Computed values

## Re3MoO12 in P4/mmm
DFT (r2SCAN) results
density of electronic states g(E) within roughly 0.4 eV on either side of the Fermi level: 0.201 states/eV per atom

## tetragonal Si₂CGe in P4̄m2, no. 115, neutral vacancy on the C sublattice, 32-atom simulation cell
DFT (PBEsol) results
density of electronic states g(E) within roughly 0.4 eV on either side of the Fermi level: 0.281 states/eV per atom